Calculated properties

Formula  Space group  Case  Functional  Remark  Result
single gas-phase pair of neutral Br and Sn atoms  -  lowest electronic state found  scalar-relativistic r2SCAN  -  highest occupied one-electron energy level at an internuclear separation of 2.2 Å -3.86 eV
adsorbed cyclic CH2CH2CH2CHCHCH on the TiN(100) surface exposing both N and Ti  -  -  rev-vdW-DF2  -  minimum adsorbate–surface C–Ti distance 2.46 Å; longest C-C bond length in the adsorbate 1.53 Å
Σ13(431)[-111] symmetric tilt GB in fcc Au  -  -  r2SCAN + Landauer transport  this method missed its lab check  RA product 0.163 fΩ m²; mean electron reflection probability 12.6 %; G/A (Landauer) 0.7771 ×10¹⁵ S/m²
h-BN-like GaN with 8.33% Lu substitution on the cation sublattice, layers constrained to be planar  -  clamped to the wurtzite phase's (0001) plane at +1% biaxial strain, one quasi-random Ga44Lu4N48 cell  HSE06 on r2SCAN+rVV10 geometries  this method missed its lab check  calculated band gap E_g (counting any defect levels) 2.94 eV
BePd2  I4/mmm  r2SCAN structure  r2SCAN + spin-orbit coupling  -  Fermi velocity averaged over the Fermi surface 9.38 ×10⁵ m/s
wurtzite beryllium oxide  P63mc  Cr dopant on a Be site (CrBe)  DD-RSH-CAM  this charge state isn't settled  d_NN(Cr–O) at q = 0 1.94 Å; off-center displacement of Cr (charge state 0) 0.16 Å; d_NN(Cr–O) at q = -1 2.00 Å; off-center displacement of Cr (charge state -1) 0.05 Å; d_NN(Cr–O) at q = -2 1.97 Å; off-center displacement of Cr (charge state -2) 0.11 Å
electron ionization of gaseous Rh(C2H4)(CO) with neutral loss of Rh(C2H4) to leave CO⁺ and 2 free electrons  -  -  r2SCAN-D4//ωB97X-D3(BJ)  not checked against measurements  thermochemical onset at 0 K 15.96 eV
Σ3 (44-5)/(-2-27) asymmetric tilt boundary about [1-10] in CsCl-type RuAl  -  -  PBEsol + Landauer transport  the same calculation in r2SCAN missed its lab check on pure metals' clean boundaries  RA product 1.49 fΩ m²; mean electron reflection probability for incidence from the (44-5) grain 67.7 %; mean electron reflection probability for incidence from the (-2-27) grain 66.1 %; G/A (Landauer) 0.4490 ×10¹⁵ S/m²
gas-phase dissociative ionization e⁻ + BCl2(dmae) → BCl(dmae) + Cl⁺ + 2 e⁻  -  dmae: 2-dimethylaminoethoxo  r2SCAN-D4//ωB97X-D3(BJ)  not checked against measurements  thermochemical onset at 0 K 18.00 eV
a-GaZnO (Ga:Zn = 5:1)  -  Ga atom (bonded to 4 O; 2.91 Å from the defect) at an O vacancy (charge +2; the missing O was bonded to 1 Ga and 2 Zn; nearest metals Ga at 2.3 Å, Zn at 2.9 Å, Ga at 2.9 Å, Zn at 2.9 Å and Ga at 3.3 Å)  r²SCAN  such values missed their lab check; a learned potential made the glass  ⁷¹Ga quadrupolar coupling constant C_Q 20.1 MHz; quadrupolar asymmetry 0.63
H-elimination step cyclo[CCHCH2CHCHCH]* → cyclo[CCHCHCHCHCH]* + H* on an Co(0001) slab  -  -  harmonic transition-state theory on rev-vdW-DF2  this method missed its lab check on barriers  log10 of the rate constant of the forward reaction in s⁻¹ at 200 °C 8.0; log10 of the rate constant of the forward reaction in s⁻¹ at 300 °C 8.9; log10 of the rate constant of the forward reaction in s⁻¹ at 400 °C 9.5; common logarithm of the rate constant of the back reaction in s⁻¹ per site, at 300 °C and unit coverages 3.5
Al3Pt2  P-3m1  r2SCAN structure  r2SCAN + Boltzmann transport with a constant relaxation time  this method missed its lab check on Hall coefficients for a constant mean free path  normal Hall coefficient at 295 K (low field along a, negative for n-type conduction) 4.60 ×10⁻¹⁰ m³/C; low-field ordinary Hall coefficient R_H at 295 K for B ∥ c 4.86 ×10⁻¹⁰ m³/C; direction-averaged ordinary low-field Hall coefficient R_H at 295 K (negative for electrons) 4.68 ×10⁻¹⁰ m³/C
elementary step CCHOH* + * → CCHO* + H* on Ir(111)  -  -  RPBE//rev-vdW-DF2  -  forward activation barrier from the adsorbed reactant 0.53 eV
single gas-phase pair of neutral Nb and Bi atoms  -  lowest electronic state found, relative to the separate atoms  scalar-relativistic LDA  not checked against measurements; lacks spin-orbit coupling, which matters here  interaction potential at an internuclear distance of 1.8 Å 8.841 eV; interaction potential at an internuclear distance of 2 Å 1.219 eV; interaction potential at an internuclear distance of 2.2 Å -2.292 eV; interaction potential at an internuclear distance of 2.4 Å -3.489 eV
interstitial H2O (molecular or as 2 OH) in a-In-Ga-Zn-O with In:Ga:Zn = 3:1:2  -  at a site beside a void where it rests at charge 0 as two hydroxyls, with O bonded to Ga at 1.86 Å, Zn at 2.02 Å, and O bonded to In at 2.11 Å, In at 2.33 Å, Fermi level at the conduction band minimum, against water vapour  DD-PBE0  a learned potential made the glass; not checked against measurements, and a related check on crystals missed; without dispersion; one site in one model  formation energy in charge state 0 -1.35 eV
gas-phase DEA reaction AuCl(N2) + e⁻ → Au(N2) + Cl⁻  -  -  B2GP-PLYP-D3(BJ)//ωB97X-D3(BJ)  not checked against measurements; a ligand is only loosely held, with no true bond  thermochemical onset at 0 K 0.57 eV